Relaxed structures from a DFT study of Ru substituting for Ti at the coincidence interface of C54 TiSi2(001) with Ru(0001)

They can include metastable forms and reference structures, such as a clean host or a free molecule. Learned potentials proposed many of the starting structures, and made any amorphous part.

A periodic cell (Ru49Si56Ti27), relaxed in r2SCAN with the first 24 atoms held:
132
Lattice="9.5153 0 0 4.7153 8.2648 0 -1.969 -2.0813 23.2306" pbc="T T T"
Ru 2.445 -1.379 18.909
Ru 7.202 -1.379 18.909
Ru 4.803 2.753 18.909
Ru 9.56 2.753 18.909
Ru 0.071 0.02 18.952
Ru 4.828 0.02 18.952
Ru 2.451 1.391 18.99
Ru 7.209 1.391 18.99
Ru 2.429 4.152 18.952
Ru 7.186 4.152 18.952
Ru 4.808 5.523 18.99
Ru 9.566 5.523 18.99
Si -0.658 -1.303 20.881
Si 4.1 -1.303 20.881
Si 1.756 -0.006 20.886
Si 6.514 -0.006 20.886
Si 1.7 2.829 20.881
Si 6.458 2.829 20.881
Si 4.114 4.127 20.886
Si 8.872 4.127 20.886
Ti 4.128 1.396 21.057
Ti 8.885 1.396 21.057
Ti 6.485 5.529 21.057
Ti 11.243 5.529 21.057
Si 0.176 0.084 2.032
Si 4.934 0.083 2.029
Ti 2.59 1.478 2.04
Ti 7.349 1.478 2.042
Si 5.004 2.875 2.037
Si 9.763 2.876 2.037
Si 2.534 4.218 2.03
Si 7.293 4.216 2.031
Ti 4.949 5.611 2.042
Ti 9.706 5.611 2.039
Si 7.361 7.006 2.036
Si 12.12 7.007 2.037
Si 3.81 0.802 4.168
Si 8.569 0.802 4.175
Si 1.363 2.141 4.169
Si 6.121 2.141 4.171
Ti 3.764 3.537 4.171
Ti 8.522 3.534 4.17
Si 6.165 4.93 4.166
Si 10.923 4.932 4.167
Si 3.722 6.28 4.167
Si 8.48 6.277 4.164
Ti 6.122 7.671 4.171
Ti 10.879 7.672 4.167
Si 1.438 0.815 6.307
Si 6.194 0.814 6.305
Si 3.735 2.122 6.307
Si 8.495 2.126 6.313
Ti 6.152 3.538 6.293
Ti 10.9 3.535 6.292
Si 3.786 4.944 6.297
Si 8.554 4.938 6.29
Si 6.102 6.263 6.297
Si 10.845 6.267 6.293
Ti 8.5 7.671 6.29
Ti 13.252 7.667 6.299
Si 2.56 0.027 8.428
Si 7.313 0.027 8.432
Si 2.615 2.892 8.44
Si 7.362 2.892 8.443
Si 4.872 4.131 8.41
Si 9.666 4.172 8.41
Ti 7.322 5.596 8.441
Ti 12.06 5.582 8.44
Si 4.985 7.046 8.417
Si 9.724 7.009 8.418
Ti 4.959 1.46 8.48
Ti 9.725 1.456 8.483
Ru 4.953 5.583 10.282
Ti 2.487 1.449 10.527
Ti 7.249 1.459 10.523
Ti 9.591 5.589 10.501
Si 0.116 0.045 10.697
Si 4.868 0.093 10.689
Si 4.892 2.812 10.696
Si 9.654 2.778 10.691
Si 2.526 4.237 10.69
Si 7.134 4.258 10.685
Si 7.149 6.873 10.694
Si 12.082 6.873 10.691
Ru 1.661 0.025 12.594
Ru 6.426 0.01 12.574
Ru 1.655 2.769 12.608
Ru 6.405 2.761 12.613
Ru 8.767 4.148 12.556
Ru 4.044 4.173 12.587
Ru 11.135 5.519 12.631
Ru 4.036 6.874 12.624
Ru 8.756 6.898 12.59
Ru 4.019 1.387 12.663
Ru 8.779 1.385 12.66
Ru 6.351 5.526 12.688
Ru 0.068 0.018 14.746
Ru 4.833 0.012 14.743
Ru 2.44 1.389 14.739
Ru 7.195 1.389 14.733
Ru 4.807 2.765 14.741
Ru 9.569 2.769 14.74
Ru 7.199 4.146 14.744
Ru 2.434 4.151 14.744
Ru 4.791 5.52 14.749
Ru 9.556 5.521 14.716
Ru 7.18 6.897 14.747
Ru 11.931 6.895 14.736
Ru -0.717 -1.366 16.814
Ru 4.045 -1.371 16.808
Ru 1.662 0.012 16.813
Ru 6.421 0.007 16.809
Ru 4.022 1.383 16.838
Ru 8.779 1.384 16.836
Ru 1.642 2.767 16.81
Ru 6.401 2.763 16.813
Ru 4.018 4.139 16.812
Ru 8.778 4.144 16.808
Ru 6.382 5.516 16.833
Ru 11.133 5.516 16.838
Si 0.571 -1.983 23.146
Si 5.328 -1.983 23.146
Ti 2.993 -0.597 23.104
Ti 7.751 -0.597 23.104
Si 0.658 0.784 23.136
Si 5.416 0.783 23.137
Si 2.927 2.149 23.146
Si 7.684 2.148 23.146
Ti 5.35 3.534 23.103
Ti 10.109 3.536 23.103
Si 3.016 4.916 23.136
Si 7.774 4.916 23.136

A periodic cell (Ru49Si56Ti27), relaxed in r2SCAN with the first 24 atoms held:
132
Lattice="9.5153 0 0 4.7153 8.2648 0 -1.969 -2.0813 23.2306" pbc="T T T"
Ru 2.445 -1.379 18.909
Ru 7.202 -1.379 18.909
Ru 4.803 2.753 18.909
Ru 9.56 2.753 18.909
Ru 0.071 0.02 18.952
Ru 4.828 0.02 18.952
Ru 2.451 1.391 18.99
Ru 7.209 1.391 18.99
Ru 2.429 4.152 18.952
Ru 7.186 4.152 18.952
Ru 4.808 5.523 18.99
Ru 9.566 5.523 18.99
Si -0.658 -1.303 20.881
Si 4.1 -1.303 20.881
Si 1.756 -0.006 20.886
Si 6.514 -0.006 20.886
Si 1.7 2.829 20.881
Si 6.458 2.829 20.881
Si 4.114 4.127 20.886
Si 8.872 4.127 20.886
Ti 4.128 1.396 21.057
Ti 8.885 1.396 21.057
Ti 6.485 5.529 21.057
Ti 11.243 5.529 21.057
Si 0.189 0.096 2.033
Si 4.948 0.094 2.033
Ti 2.604 1.493 2.046
Ti 7.363 1.494 2.045
Si 5.017 2.895 2.039
Si 9.776 2.892 2.037
Si 2.546 4.229 2.04
Si 7.308 4.231 2.031
Ti 4.96 5.627 2.043
Ti 9.721 5.624 2.044
Si 7.373 7.022 2.038
Si 12.134 7.025 2.045
Si 3.84 0.831 4.173
Si 8.591 0.827 4.175
Si 1.377 2.17 4.175
Si 6.129 2.162 4.174
Ti 3.788 3.557 4.185
Ti 8.539 3.562 4.174
Si 6.183 4.956 4.163
Si 10.946 4.956 4.173
Si 3.738 6.303 4.173
Si 8.5 6.301 4.164
Ti 6.142 7.696 4.175
Ti 10.893 7.7 4.184
Ti 8.554 -0.562 6.309
Si 1.476 0.846 6.302
Si 6.243 0.854 6.338
Si 3.739 2.141 6.342
Si 8.499 2.154 6.306
Ti 6.178 3.565 6.295
Ti 10.939 3.561 6.312
Si 3.818 4.956 6.306
Si 8.577 4.974 6.291
Si 6.116 6.286 6.294
Si 10.873 6.309 6.313
Ti 8.511 7.698 6.293
Si 2.561 0.063 8.428
Ru 5.005 1.505 8.447
Si 7.407 2.918 8.435
Si 4.96 4.199 8.422
Si 9.698 4.221 8.424
Si 4.991 7.035 8.431
Si 9.734 7.061 8.424
Si 7.391 0.067 8.454
Ti 9.747 1.496 8.472
Si 2.589 2.922 8.46
Ti 7.346 5.627 8.457
Ti 12.101 5.625 8.461
Ti 2.501 1.487 10.521
Ti 7.34 1.502 10.538
Ti 4.879 5.603 10.494
Ti 9.644 5.662 10.496
Si 4.86 0.11 10.627
Si 4.902 2.817 10.638
Si 0.138 0.101 10.68
Si 9.688 2.826 10.68
Si 2.482 4.259 10.681
Si 7.24 4.264 10.676
Si 7.287 6.94 10.684
Si 12.039 6.924 10.677
Ru 6.4 0.003 12.518
Ru 1.66 0.006 12.568
Ru 4.024 1.372 12.602
Ru 8.77 1.371 12.648
Ru 1.643 2.758 12.61
Ru 6.389 2.756 12.584
Ru 8.776 4.145 12.567
Ru 4.01 4.151 12.581
Ru 4.007 6.877 12.617
Ru 8.754 6.874 12.64
Ru 6.363 5.508 12.657
Ru 11.119 5.501 12.659
Ru 4.828 0.01 14.739
Ru 2.437 1.38 14.714
Ru 7.18 1.376 14.714
Ru 4.805 2.747 14.736
Ru 9.563 2.753 14.744
Ru 7.182 4.133 14.739
Ru 4.787 5.508 14.729
Ru 9.543 5.51 14.733
Ru 11.919 6.894 14.736
Ru 0.067 0.005 14.752
Ru 2.425 4.135 14.752
Ru 7.159 6.887 14.752
Ru -0.719 -1.375 16.812
Ru 4.04 -1.372 16.812
Ru 1.661 0.008 16.811
Ru 6.417 0.006 16.808
Ru 4.018 1.377 16.834
Ru 8.77 1.378 16.836
Ru 1.642 2.754 16.812
Ru 6.397 2.756 16.808
Ru 4.018 4.133 16.811
Ru 8.773 4.135 16.811
Ru 6.374 5.508 16.837
Ru 11.133 5.513 16.835
Si 0.58 -1.971 23.148
Si 5.336 -1.972 23.15
Ti 3.001 -0.586 23.105
Ti 7.759 -0.586 23.105
Si 0.665 0.795 23.137
Si 5.423 0.794 23.136
Si 2.936 2.161 23.148
Si 7.692 2.162 23.147
Ti 5.359 3.546 23.104
Ti 10.116 3.547 23.107
Si 3.025 4.926 23.135
Si 7.782 4.928 23.137

A slab (Ru49Si56Ti27), relaxed in r2SCAN with the first 24 atoms held:
132
Lattice="9.5153 0 0 4.7153 8.2648 0 0 0 34.15" pbc="T T F"
Ru 4.803 2.753 12.722
Ru 9.56 2.753 12.722
Ru 7.16 6.886 12.722
Ru 11.917 6.886 12.722
Ru 0.071 0.02 12.765
Ru 4.828 0.02 12.765
Ru 2.451 1.391 12.802
Ru 7.209 1.391 12.802
Ru 2.429 4.152 12.765
Ru 7.186 4.152 12.765
Ru 4.808 5.523 12.802
Ru 9.566 5.523 12.802
Si 1.7 2.829 14.694
Si 6.458 2.829 14.694
Si 4.114 4.127 14.698
Si 8.872 4.127 14.698
Si 4.057 6.962 14.694
Si 8.815 6.962 14.694
Si 6.471 8.259 14.698
Si 11.229 8.259 14.698
Ti 4.128 1.396 14.869
Ti 8.885 1.396 14.869
Ti 6.485 5.529 14.869
Ti 11.243 5.529 14.869
Ru 1.663 0.004 6.504
Ru 6.421 0.004 6.504
Ru 4.032 1.383 6.506
Ru 8.79 1.383 6.506
Ru 1.649 2.764 6.504
Ru 6.407 2.764 6.504
Ru 4.021 4.136 6.504
Ru 8.779 4.136 6.504
Ru 6.39 5.515 6.506
Ru 11.147 5.515 6.506
Ru 4.007 6.897 6.504
Ru 8.765 6.897 6.504
Ru 0.073 0.011 8.525
Ru 4.831 0.011 8.525
Ru 2.446 1.387 8.524
Ru 7.203 1.387 8.524
Ru 4.816 2.761 8.523
Ru 9.574 2.761 8.523
Ru 2.431 4.144 8.526
Ru 7.188 4.144 8.525
Ru 4.803 5.519 8.525
Ru 9.561 5.519 8.525
Ru 7.174 6.894 8.523
Ru 11.932 6.894 8.523
Ru 1.664 0.004 10.62
Ru 6.421 0.004 10.619
Ru 4.026 1.385 10.639
Ru 8.784 1.385 10.639
Ru 1.639 2.765 10.62
Ru 6.396 2.765 10.62
Ru 4.021 4.136 10.62
Ru 8.779 4.136 10.62
Ru 6.384 5.517 10.639
Ru 11.142 5.517 10.639
Ru 3.996 6.897 10.62
Ru 8.754 6.897 10.62
Si 0.665 0.798 16.946
Si 5.423 0.797 16.948
Ti 5.359 3.55 16.915
Ti 10.116 3.55 16.916
Si 3.024 4.931 16.947
Si 7.781 4.932 16.946
Ti 7.717 7.684 16.917
Ti 12.474 7.682 16.917
Si 2.935 2.163 16.958
Si 7.693 2.163 16.957
Si 5.294 6.298 16.957
Si 10.051 6.297 16.959
Si 3.049 0.81 19.082
Si 7.805 0.81 19.081
Si 5.336 2.154 19.073
Si 10.096 2.154 19.072
Ti 2.991 3.546 19.084
Ti 7.749 3.546 19.079
Si 5.401 4.941 19.078
Si 10.16 4.941 19.08
Si 7.691 6.284 19.074
Si 12.447 6.284 19.076
Ti 5.349 7.679 19.086
Ti 10.107 7.678 19.09
Si 4.162 0.081 21.222
Si 8.919 0.075 21.217
Ti 1.806 1.471 21.213
Ti 6.565 1.471 21.213
Si 4.209 2.864 21.208
Si 8.965 2.864 21.199
Si 6.527 4.223 21.199
Si 11.284 4.223 21.208
Ti 4.168 5.617 21.213
Ti 8.923 5.617 21.213
Si 6.573 7.013 21.217
Si 11.331 7.007 21.222
Ti 4.198 1.48 23.346
Ti 8.964 1.478 23.326
Si 1.836 2.87 23.318
Si 6.587 2.883 23.317
Si 4.141 4.216 23.318
Si 8.906 4.204 23.316
Ti 6.528 5.61 23.327
Ti 11.295 5.608 23.346
Si 1.781 0.066 23.367
Si 6.545 0.068 23.361
Si 4.196 7.02 23.368
Si 8.948 7.018 23.362
Si 7.688 2.078 25.417
Ti 5.352 3.534 25.437
Ti 10.139 3.551 25.436
Si 7.804 5.007 25.418
Si 0.631 0.831 25.513
Si 5.404 0.824 25.513
Si 2.958 2.174 25.459
Si 3.017 4.911 25.46
Si 5.344 6.254 25.513
Si 10.088 6.261 25.513
Ti 7.727 7.677 25.546
Ti 12.479 7.673 25.546
Ru 7.746 3.543 27.253
Si 3.026 0.94 27.575
Ti 2.987 3.543 27.624
Si 12.468 6.144 27.574
Ti 5.346 7.675 27.612
Ti 10.104 7.675 27.62
Si 7.796 0.964 27.664
Si 5.516 2.197 27.652
Si 9.982 2.218 27.656
Si 5.512 4.87 27.654
Si 9.976 4.885 27.653
Si 7.7 6.124 27.666

A slab (Ru49Si56Ti27), relaxed in r2SCAN with the first 24 atoms held:
132
Lattice="9.5153 0 0 4.7153 8.2648 0 0 0 34.15" pbc="T T F"
Ru 4.803 2.753 12.722
Ru 9.56 2.753 12.722
Ru 7.16 6.886 12.722
Ru 11.917 6.886 12.722
Ru 0.071 0.02 12.765
Ru 4.828 0.02 12.765
Ru 2.451 1.391 12.802
Ru 7.209 1.391 12.802
Ru 2.429 4.152 12.765
Ru 7.186 4.152 12.765
Ru 4.808 5.523 12.802
Ru 9.566 5.523 12.802
Si 1.7 2.829 14.694
Si 6.458 2.829 14.694
Si 4.114 4.127 14.698
Si 8.872 4.127 14.698
Si 4.057 6.962 14.694
Si 8.815 6.962 14.694
Si 6.471 8.259 14.698
Si 11.229 8.259 14.698
Ti 4.128 1.396 14.869
Ti 8.885 1.396 14.869
Ti 6.485 5.529 14.869
Ti 11.243 5.529 14.869
Ru 1.663 0.003 6.504
Ru 6.421 0.003 6.504
Ru 4.032 1.383 6.506
Ru 8.79 1.382 6.506
Ru 1.649 2.764 6.504
Ru 6.407 2.764 6.504
Ru 4.021 4.136 6.504
Ru 8.778 4.136 6.504
Ru 6.39 5.515 6.506
Ru 11.147 5.515 6.506
Ru 4.007 6.896 6.504
Ru 8.765 6.896 6.504
Ru 0.073 0.011 8.525
Ru 4.831 0.011 8.525
Ru 2.445 1.387 8.525
Ru 7.203 1.387 8.524
Ru 4.816 2.761 8.523
Ru 9.574 2.761 8.523
Ru 2.431 4.143 8.525
Ru 7.188 4.143 8.525
Ru 4.803 5.519 8.524
Ru 9.561 5.519 8.524
Ru 7.174 6.893 8.523
Ru 11.931 6.893 8.523
Ru 1.664 0.004 10.62
Ru 6.421 0.004 10.619
Ru 4.026 1.385 10.639
Ru 8.784 1.385 10.639
Ru 1.639 2.765 10.62
Ru 6.396 2.765 10.62
Ru 4.022 4.136 10.62
Ru 8.779 4.136 10.619
Ru 6.384 5.517 10.639
Ru 11.142 5.517 10.639
Ru 3.996 6.897 10.619
Ru 8.754 6.897 10.62
Si 0.667 0.798 16.947
Si 5.424 0.796 16.945
Ti 5.359 3.55 16.912
Ti 10.117 3.55 16.918
Si 3.023 4.929 16.946
Si 7.78 4.93 16.948
Ti 7.717 7.682 16.916
Ti 12.474 7.683 16.915
Si 2.937 2.164 16.959
Si 7.694 2.165 16.958
Si 5.293 6.296 16.958
Si 10.05 6.295 16.958
Si 3.042 0.809 19.081
Si 7.806 0.81 19.079
Si 5.337 2.148 19.062
Si 10.092 2.148 19.078
Ti 2.988 3.547 19.086
Ti 7.751 3.545 19.088
Si 5.404 4.944 19.072
Si 10.16 4.945 19.084
Si 7.697 6.284 19.075
Si 12.447 6.284 19.071
Ti 5.347 7.678 19.084
Ti 10.108 7.677 19.082
Si 4.167 0.079 21.202
Si 8.918 0.087 21.21
Ti 1.81 1.478 21.222
Ti 6.559 1.479 21.206
Si 4.224 2.874 21.198
Si 8.977 2.871 21.222
Si 6.512 4.208 21.206
Si 11.272 4.218 21.22
Ti 4.173 5.61 21.203
Ti 8.92 5.606 21.224
Si 6.567 7.001 21.205
Si 11.333 6.999 21.21
Si 1.803 0.056 23.343
Si 6.527 0.09 23.325
Ti 4.174 1.486 23.311
Si 4.082 4.201 23.325
Ti 6.569 5.595 23.32
Si 4.205 6.993 23.329
Si 8.941 7.027 23.348
Ti 8.943 1.468 23.353
Si 1.831 2.89 23.359
Si 6.647 2.883 23.353
Si 8.903 4.187 23.363
Ti 11.31 5.619 23.353
Ru 5.325 3.542 25.321
Si 5.4 0.868 25.443
Si 5.351 6.247 25.431
Si 0.665 0.766 25.474
Si 7.786 2.085 25.507
Si 2.983 2.174 25.462
Si 7.783 4.904 25.49
Si 2.975 4.977 25.484
Si 10.065 6.326 25.495
Ti 12.481 7.669 25.463
Ti 10.139 3.554 25.574
Ti 7.73 7.659 25.553
Si 5.346 4.773 27.527
Si 3.119 1.016 27.619
Si 10.115 1.904 27.615
Si 5.261 2.387 27.575
Ti 7.759 3.407 27.581
Ti 2.864 3.616 27.584
Si 10.115 5.225 27.645
Ti 5.496 7.547 27.556
Ti 10.178 7.856 27.577
Si 7.647 5.992 27.676
Si 12.582 6.324 27.662
Si 7.971 0.556 27.79

A slab (Ru49Si56Ti27), relaxed in r2SCAN with the first 24 atoms held:
132
Lattice="9.5153 0 0 4.7153 8.2648 0 0 0 34.15" pbc="T T F"
Ru 4.803 2.753 12.722
Ru 9.56 2.753 12.722
Ru 7.16 6.886 12.722
Ru 11.917 6.886 12.722
Ru 0.071 0.02 12.765
Ru 4.828 0.02 12.765
Ru 2.451 1.391 12.802
Ru 7.209 1.391 12.802
Ru 2.429 4.152 12.765
Ru 7.186 4.152 12.765
Ru 4.808 5.523 12.802
Ru 9.566 5.523 12.802
Si 1.7 2.829 14.694
Si 6.458 2.829 14.694
Si 4.114 4.127 14.698
Si 8.872 4.127 14.698
Si 4.057 6.962 14.694
Si 8.815 6.962 14.694
Si 6.471 8.259 14.698
Si 11.229 8.259 14.698
Ti 4.128 1.396 14.869
Ti 8.885 1.396 14.869
Ti 6.485 5.529 14.869
Ti 11.243 5.529 14.869
Ru 1.663 0.003 6.504
Ru 6.421 0.003 6.504
Ru 4.032 1.383 6.506
Ru 8.79 1.383 6.506
Ru 1.649 2.764 6.504
Ru 6.407 2.764 6.504
Ru 4.021 4.136 6.504
Ru 8.779 4.136 6.504
Ru 6.39 5.515 6.506
Ru 11.147 5.515 6.506
Ru 4.007 6.896 6.504
Ru 8.765 6.897 6.504
Ru 0.073 0.011 8.525
Ru 4.831 0.011 8.525
Ru 2.446 1.387 8.524
Ru 7.203 1.387 8.524
Ru 4.816 2.761 8.523
Ru 9.574 2.761 8.523
Ru 2.431 4.143 8.525
Ru 7.188 4.143 8.526
Ru 4.803 5.519 8.525
Ru 9.561 5.519 8.524
Ru 7.174 6.894 8.523
Ru 11.932 6.893 8.523
Ru 1.664 0.004 10.619
Ru 6.421 0.004 10.619
Ru 4.027 1.385 10.639
Ru 8.784 1.384 10.639
Ru 1.639 2.765 10.619
Ru 6.397 2.765 10.62
Ru 4.021 4.136 10.619
Ru 8.779 4.136 10.619
Ru 6.384 5.517 10.639
Ru 11.142 5.517 10.639
Ru 3.997 6.897 10.62
Ru 8.754 6.897 10.62
Si 0.665 0.797 16.946
Si 5.422 0.796 16.947
Ti 5.359 3.549 16.916
Ti 10.116 3.55 16.916
Si 3.024 4.929 16.946
Si 7.782 4.927 16.946
Ti 7.716 7.682 16.914
Ti 12.474 7.682 16.917
Si 2.935 2.164 16.957
Si 7.692 2.163 16.958
Si 5.294 6.296 16.959
Si 10.051 6.295 16.958
Si 3.043 0.812 19.072
Si 7.804 0.813 19.081
Si 5.339 2.15 19.072
Si 10.088 2.15 19.076
Ti 2.988 3.546 19.084
Ti 7.751 3.544 19.084
Si 5.399 4.941 19.079
Si 10.165 4.942 19.082
Si 7.696 6.28 19.065
Si 12.449 6.279 19.074
Ti 5.346 7.678 19.086
Ti 10.109 7.676 19.086
Si 4.156 0.083 21.197
Si 8.915 0.084 21.218
Ti 1.815 1.48 21.212
Ti 6.564 1.472 21.22
Si 4.212 2.873 21.2
Si 8.976 2.866 21.217
Si 6.521 4.21 21.2
Si 11.274 4.217 21.216
Ti 4.166 5.612 21.22
Ti 8.916 5.604 21.212
Si 6.577 7.001 21.197
Si 11.335 7.001 21.218
Si 1.74 0.061 23.319
Ti 4.202 1.474 23.312
Si 6.594 2.894 23.333
Si 4.138 4.188 23.333
Ti 6.531 5.61 23.312
Si 8.993 7.022 23.32
Si 6.539 0.059 23.358
Ti 8.954 1.475 23.358
Si 1.827 2.866 23.355
Si 8.906 4.217 23.355
Ti 11.295 5.609 23.358
Si 4.194 7.024 23.36
Ru 7.724 7.673 25.305
Si 3.001 2.114 25.442
Si 7.73 4.967 25.442
Si 0.605 0.759 25.469
Si 5.439 0.85 25.465
Si 7.715 2.174 25.484
Ti 5.366 3.541 25.518
Si 3.017 4.907 25.484
Si 5.292 6.231 25.465
Si 10.126 6.321 25.469
Ti 10.123 3.54 25.554
Ti 12.481 7.673 25.587
Si 2.983 0.602 27.515
Si 7.749 6.48 27.515
Si 7.814 1.062 27.629
Si 10.218 1.918 27.627
Si 5.13 2.031 27.644
Ti 2.886 3.425 27.566
Ti 7.843 3.656 27.566
Si 5.599 5.05 27.643
Si 10.027 5.162 27.626
Si 12.433 6.019 27.63
Ti 5.297 7.63 27.573
Ti 10.151 7.716 27.572

A slab (Ru49Si56Ti27), relaxed in r2SCAN with the first 24 atoms held:
132
Lattice="9.5153 0 0 4.7153 8.2648 0 0 0 34.15" pbc="T T F"
Ru 4.803 2.753 12.722
Ru 9.56 2.753 12.722
Ru 7.16 6.886 12.722
Ru 11.917 6.886 12.722
Ru 0.071 0.02 12.765
Ru 4.828 0.02 12.765
Ru 2.451 1.391 12.802
Ru 7.209 1.391 12.802
Ru 2.429 4.152 12.765
Ru 7.186 4.152 12.765
Ru 4.808 5.523 12.802
Ru 9.566 5.523 12.802
Si 1.7 2.829 14.694
Si 6.458 2.829 14.694
Si 4.114 4.127 14.698
Si 8.872 4.127 14.698
Si 4.057 6.962 14.694
Si 8.815 6.962 14.694
Si 6.471 8.259 14.698
Si 11.229 8.259 14.698
Ti 4.128 1.396 14.869
Ti 8.885 1.396 14.869
Ti 6.485 5.529 14.869
Ti 11.243 5.529 14.869
Ru 4.797 5.529 4.881
Ru 3.933 3.981 6.442
Ru 6.569 5.514 6.443
Ru 13.421 7.067 6.44
Ru 1.673 0.015 6.502
Ru 6.446 0.029 6.497
Ru 3.992 1.404 6.499
Ru 8.752 1.372 6.5
Ru 1.677 2.743 6.497
Ru 6.419 2.745 6.503
Ru 8.776 4.18 6.497
Ru 11.13 5.514 6.503
Ru 8.768 6.861 6.498
Ru 0.075 0.024 8.532
Ru 4.828 0.012 8.53
Ru 2.442 1.386 8.534
Ru 7.201 1.387 8.536
Ru 4.82 2.749 8.53
Ru 9.572 2.764 8.527
Ru 2.419 4.138 8.53
Ru 7.195 4.137 8.533
Ru 4.801 5.524 8.491
Ru 9.562 5.521 8.534
Ru 7.182 6.898 8.53
Ru 11.918 6.899 8.527
Ru 1.662 0.001 10.627
Ru 6.42 0.004 10.622
Ru 4.026 1.386 10.641
Ru 8.785 1.385 10.641
Ru 1.637 2.766 10.622
Ru 6.396 2.769 10.629
Ru 4.018 4.136 10.598
Ru 8.778 4.137 10.622
Ru 6.384 5.518 10.621
Ru 11.146 5.517 10.648
Ru 3.993 6.899 10.6
Ru 8.753 6.899 10.623
Si 0.665 0.797 16.945
Si 5.422 0.796 16.946
Ti 5.359 3.548 16.914
Ti 10.115 3.55 16.916
Si 3.023 4.927 16.946
Si 7.781 4.931 16.947
Ti 7.715 7.683 16.916
Ti 12.473 7.68 16.914
Si 2.935 2.164 16.957
Si 7.692 2.163 16.956
Si 5.291 6.294 16.957
Si 10.048 6.296 16.957
Si 3.043 0.809 19.082
Si 7.802 0.807 19.075
Si 5.326 2.152 19.074
Si 10.091 2.151 19.073
Ti 2.99 3.545 19.087
Ti 7.747 3.544 19.084
Si 5.404 4.94 19.077
Si 10.166 4.94 19.083
Si 7.692 6.284 19.073
Si 12.451 6.285 19.072
Ti 5.348 7.678 19.08
Ti 10.105 7.677 19.085
Si 4.167 0.096 21.212
Si 8.921 0.087 21.201
Ti 1.805 1.481 21.213
Ti 6.564 1.48 21.204
Si 4.216 2.879 21.228
Si 8.973 2.873 21.21
Si 6.517 4.21 21.209
Si 11.277 4.21 21.228
Ti 4.168 5.602 21.207
Ti 8.922 5.61 21.212
Si 6.568 7.002 21.206
Si 11.326 6.992 21.211
Si 1.799 0.088 23.333
Si 6.547 0.085 23.306
Ti 8.946 1.475 23.335
Si 6.585 2.871 23.346
Si 8.915 4.208 23.341
Ti 6.542 5.604 23.334
Si 4.185 6.998 23.309
Si 8.925 7.009 23.322
Ti 4.165 1.485 23.361
Si 1.85 2.886 23.374
Si 4.121 4.204 23.378
Ti 11.331 5.607 23.363
Si 0.671 0.791 25.439
Si 5.382 0.759 25.438
Si 5.308 6.312 25.422
Si 10.084 6.317 25.434
Ti 12.465 7.635 25.418
Si 7.731 2.097 25.479
Ti 10.071 3.53 25.521
Ti 5.418 3.553 25.519
Si 7.76 4.939 25.459
Ti 7.727 7.696 25.484
Si 3.006 2.312 25.616
Si 2.977 4.83 25.662
Si 5.372 1.942 27.541
Si 5.385 5.148 27.537
Si 10.117 5.139 27.531
Si 7.752 0.694 27.61
Si 3.007 0.931 27.591
Si 9.974 1.942 27.569
Ti 7.718 3.514 27.56
Si 7.721 6.183 27.578
Ti 5.384 7.672 27.584
Ti 10.074 7.67 27.598
Si 12.457 6.401 27.665
